CH2OH adsorbed on Rh(211) precovered with 1.7 (Cp) per nm², 1.78 nm² cell by rev-vdW-DF2 (remark: this method missed its lab check on clean surfaces; the search may have missed a lower arrangement of the layer; the clean surface's cell may differ in width) -> adsorption energy relative to that on the clean surface (positive = destabilized) 0.10 eV